YMnC2 (space group P63/mmc); r2SCAN; closest C–C contact distance: 1.46 Å; shortest Mn–C bond length: 2.14 Å; shortest Y–C bond length: 2.58 Å